DFT results

Within RPBE//rev-vdW-DF2, the elementary step HCHO* → CH2* + O* on PF3-covered Rh(111) with 3.0 preadsorbed PF3 per nm² (lateral cell area: 1.01 nm²) (remark: any barrier to entering the layer is left out) is found to have an energy of the transition state relative to the gas-phase reactant of 0.85 eV.

Within PBE0-D3(BJ)/SMD//B3LYP-D4 with no outer waters, the binding of H2PO4⁻ to [Mn(H2PO4)(H2O)5]⁺ in water to form [Mn(H2PO4)2(H2O)4] and H2O (ligand, in any protonation state: phosphate) (remark: the same calculation in ωB97M-V/SMD missed its lab check; the method's mean absolute error on like measurements is 10.0 log units) is found to have a log10 of the binding constant at 25 °C of 7.0.

Within optB88-vdW//rev-vdW-DF2, cyclo[C(CH3)(SiH)CHCHCHCH]* → (MeCp)* + SiH* on the Si-terminated ZrSi2(021) surface (axes c < a < b) (remark: the same calculation in rev-vdW-DF2 missed its lab check) is found to have an activation barrier from the adsorbed reactant of 0.27 eV.

the reaction MoO2(acac)2* → MoO2(CH3C(O)CC(CH3)O)(acac)* + H* on Mo(110) precovered with 4.6 O per nm² (1.75 nm² cell, acac: acetylacetonate) was studied in RPBE//rev-vdW-DF2, where its activation barrier from the adsorbed reactant equals 0.70 eV, its energy of the transition state relative to the gas-phase reactant equals -1.31 eV and its energy of the transition state less that on the clean surface, both relative to the gas equals 0.73 eV.

Within optB86b-vdW, the interlayer sliding transition AbC AbC → AbC BcA in parallel bilayer CdI2 (stacking notation starts at the bottom, capitals mark anions) (remark: not checked against measurements) is found to have a lattice constant (fixed at the lone layer's) of 4.231 Å.

Within RPBE//rev-vdW-DF2, CH3OH* → CH3O* + H* on Ru(0001) with 1.9 chd per nm² (1.59 nm² cell, chd: 1,3-cyclohexadiene) (remark: the clean surface's cell may differ in width) is found to have an energy of the transition state less that on the clean surface, both relative to the gas of 0.09 eV.

the surface reaction Si2H6* → SiH3SiH2* + H* on silicon-terminated TaSi2(10-12) precovered with 7.9 CH3O/nm² (lateral cell area: 1.53 nm²) was studied in optB88-vdW//rev-vdW-DF2 (remark: the same calculation in rev-vdW-DF2 missed its lab check on clean surfaces' barriers; the surface itself rearranges; the layer rearranges into a lower form than its reference; an adsorbed state may be short-lived; it may split as it lands; the layer has a lower arrangement that the search missed; counts from the reactant's rearranged layer; the top may be too high, as its layer is in a higher form than the reactant's; the search may have missed a lower arrangement of the layer; may include a further rebuilding of the surface; the barrier may be far too high, as the top wasn't joined to the reactant; no saddle, as the path falls straight to the products), where its energy of the proposed path's top above the adsorbed reactant equals 0.83 eV.

Within RPBE-D3//r2SCAN+rVV10, MgCp2 adsorbed on bare monoclinic HfO2(-111) (adsorbed as the whole molecule, 0.76 per square nanometre) (remark: not checked against measurements; partly dissociated, with a bond stretched by over 18%) is found to have an adsorption energy (negative if bound) of -1.97 eV.

The reaction Bi (adatom) + Si (top layer) → Bi (top layer) + Si (adatom) (an adatom's exchange into the top layer) on clean Si(001)-(2×1) under −3.0% biaxial strain (lateral cell area of 2.22 nm²) was studied in r2SCAN+rVV10 (remark: not checked against measurements), where its reaction energy equals 0.05 eV and its reaction energy (to the product, at the best site found) equals -0.13 eV.

a C vacancy near the interface of SiO2 on 4H-SiC(1-100) (1.2 Å into the 4H-SiC from interface 2, at a site bonded to 4 Si) was studied in HSE06 (remark: one site in one model; a metastable level; this method missed its lab check), where its vertical level above valence band of 4H-SiC (charge 0 to -1) equals 3.53 eV, its relaxation energy after the vertical transition (charge 0 to -1) equals 0.58 eV, its vertical level above valence band of 4H-SiC (charge -1 to 0) equals 2.17 eV, its relaxation energy after the vertical transition (charge -1 to 0) equals 0.78 eV and its mass-weighted displacement ΔQ between the charge states (0/-1) equals 2.6 amu^½ Å.

Within HSE06 ΔSCF on r2SCAN+rVV10 geometries, a C atom (in C8H17FeN2; bonded to 2 N and C) of the adsorbed product of the step O-H* + Fe(iPr-amd)2 → O-Fe(iPr-amd)* + HiPr-amd (iPr-amd = N,N'-diisopropylacetamidinato) on α-cristobalite SiO2(101) with 4.9 single silanols per nm² (coverage 0.61 per nm²) (remark: its lab check passed, but had no case like this; the product may have lower forms; less sure, as electrons probably drifted into a level that the hole pulls down) is found to have a core-level C 1s binding energy (from the vacuum level of the adsorbate-free surface, calibrated to one measured line) of 292.13 eV.

Within r2SCAN with HSE06 band edges, interstitial gold in MgZnO2 (space group Pmc2_1, No. 26) (atomically ordered alloy, each species in equilibrium with its pure elemental phase) (remark: a lower state may be missing; not checked against measurements) is found to have a most stable charge with Fermi level in mid gap of 1 e.

An O atom (bonded to 2 In and 2 Ga; 3.00 Å from the defect) at an O vacancy holding one H (charge -1; as H on metal; the missing O was bonded to 2 In and 1 Ga; nearest metals Ga at 1.9 Å, In at 2.1 Å, In at 2.3 Å, In at 3.2 Å and Ga at 3.3 Å) in In-Ga-O in the amorphous phase (In:Ga at. ratio 2:1) was studied in r2SCAN (remark: such values missed their lab check; a learned potential made the glass; metals trap two of the electrons, and in HSE06 such forms are almost never as stable as charge +1; the sign means little, as η is near 1), where its quadrupole coupling C_Q of ¹⁷O equals -4.51 MHz and its field-gradient asymmetry η equals 0.91.

C on Al's site next to a vacancy of Al in α-Al2O3 (space group R-3c) (in its lowest form at each charge) was studied in HSEsol (remark: the supercell may bias an open shell's anisotropy; not checked against measurements), where its slope of the formation energy with tensile biaxial strain in the (001) plane (charge -1, Fermi level at the valence band top) equals -43 meV/%, its slope of the formation energy with tensile strain under uniaxial stress along [100] (charge -1, Fermi level at the valence band top, minimum over orientations) equals -41 meV/% and its slope of the formation energy with tensile strain under uniaxial stress along [100] (charge -1, Fermi level at the valence band top, maximum over orientations) equals 16 meV/%.

Within harmonic transition-state theory on r2SCAN+rVV10//rev-vdW-DF2, the elementary step AlH(CH3)2* → AlH(CH3)* + CH3* over the Al termination of Al3Ta(110) in the presence of preadsorbed tantalum (17.9 atoms/nm²) (lateral cell area: 1.4 nm²) (remark: the same calculation in rev-vdW-DF2 missed its lab check on clean surfaces' barriers; an adsorbed state may be short-lived; the barrier may be too high, as the path starts above the reactants' lowest state; further bonds break past the saddle) is found to have a log10 of the backward rate constant in s⁻¹ (300 °C, per site at unit coverages) of 3.8.

Within RPBE on rescaled r2SCAN geometries, decohesion at a (100) layer of interstitial carbon atoms in TiN (titanium mononitride) (space group Fm-3m, No. 225) (areal density of C 2.79 per nm² (1 every 4 planar primitive cells), neutral cell, cut across a 2.12 Å interlayer gap, mixed Ti/N termination on each face) (remark: not checked against measurements) is found to have a change in the rigid work of separation per C atom (from the pure crystal's) of -1.65 eV, a peak traction (in rigid separation, estimated at r2SCAN's peak opening) of 20.8 GPa and a relative change in the peak traction (from the pure crystal's, estimated at r2SCAN's peak opening) of -22.9 %.

Solute Pd atoms in WC (tungsten carbide) (space group P-6m2, No. 187) (element-rich limits at μi = μi(pure element) or where a vacancy formation energy reaches zero, other compounds neglected) was studied in PBEsol on r2SCAN geometries (remark: the same calculation in r2SCAN missed its lab check; this route is in doubt), where its equilibrium activation energy of diffusion by C vacancies, from its most stable site (W-rich) equals 8.85 eV and its equilibrium activation energy of diffusion by C vacancies, from its most stable site (C-rich) equals 10.32 eV.

Within r2SCAN on HSE06 geometries, Co on La's site in hexagonal La2O3 (space group P-3m1) (charge +3, spin 5/2, about Cs symmetry, nucleus: O with 1 Co at 1.79 Å and 3 La at 2.65 to 3.21 Å, 1.79 Å from the atom with the most spin) (remark: a lower, rearranged state exists) is found to have a quadrupole coupling eQVzz/h of ¹⁷O of 1.42 MHz and a net spin on the atom (in its Voronoi cell) of 0.454 electrons.

Within PBEsol, Ni3Si (trinickel silicide) (space group Pm-3m, No. 221) (ordered fcc (L1_2), tensile axis ∥ [100], σij = 0 except for the axial component) (remark: the same calculation in r2SCAN missed its lab check; in r2SCAN an instability sets in before the peak) is found to have an ideal tensile strength (first peak of the true stress) of 43.2 GPa.

The metal atom (of those within 4 Å) whose 1s level changes most at an O vacancy (charge +2) in amorphous In-Zn oxide (In:Zn = 5:1) was studied in r2SCAN ΔSCF (remark: not checked against measurements; a learned potential made the glass; without the cell's charged background, about 0.2 eV higher per unit of positive charge; some sites include a lasting rearrangement of the glass), where its core-level Zn 2p binding-energy shift (relative to its element's mean in the defect-free film, mean over 6 sites where that is Zn) equals 0.66 eV, its core-level Zn 2p binding-energy shift (relative to its element's mean in the defect-free film, lowest of 6 sites where that is Zn) equals 0.44 eV and its core-level Zn 2p binding-energy shift (relative to its element's mean in the defect-free film, highest of 6 sites where that is Zn) equals 0.91 eV.

Within r2SCAN with half a core hole, an O atom (neighbours In at 2.15 Å (which has 6 O), In at 2.19 Å (6 O), In at 2.24 Å (6 O), In at 2.56 Å (6 O)) in amorphous InGaZnO_x (In/Ga/Zn molar ratio 3/2/1) (no defects, quench #3, broadening = 1 eV, energy calibrated to expt. ZnO peak) (remark: such values missed their lab check; a learned potential made the glass) is found to have an onset of the O K-edge absorption (where the cross-section reaches 0.25 Mb) of 530.93 eV, a centroid of the O K-edge absorption (over 528 to 548 eV) of 538.13 eV, a peak energy of the O K-edge absorption (1st of 3 peaks) of 532.9 eV, a peak energy of the O K-edge absorption (2nd of 3 peaks) of 538.1 eV and a peak energy of the O K-edge absorption (3rd of 3 peaks) of 547.3 eV.

Within harmonic transition-state theory on RPBE//rev-vdW-DF2, the elementary step HfH(NH2)* → HfH* + NH2* on HfN(100) with mixed Hf/N termination is found to have a log10 of the forward rate constant in s⁻¹ (200 °C) of -1.9, a log10 of the forward rate constant in s⁻¹ (300 °C) of 0.7, a log10 of the forward rate constant in s⁻¹ (400 °C) of 2.5 and a log10 of the backward rate constant in s⁻¹ (300 °C, per site at unit coverages) of 12.4.

Within LC-ωPBE-D3(BJ)/SMD//B3LYP-D4, the aqueous cleavage of the Si-O bond of Si(OH)3-OGe(OH)3 (a cluster model of SiGe's oxide) by HO2⁻ (keeping its O-O bond) (3 further explicit waters, etchant at 1 mol/L, associative path) (remark: this method missed its lab check; the change with temperature is unreliable) is found to have a log10 of the Eyring rate per bond in s⁻¹ (80 °C, 1 mol/L of etchant) of 4.3.

The recoil ejection of Zn from the surface of bare (10-10) surface of wurtzite ZnO (Zn bonded to 3 O atoms of the slab and 0.34 Å lower than the highest atom, initial velocity along the outward normal, 1.34 nm² supercell, T = 0 K) was studied in HSE06 on r2SCAN geometries (remark: not checked against measurements), where its frozen-atom removal energy (to take neutral Zn far away with every atom frozen) equals 6.75 eV.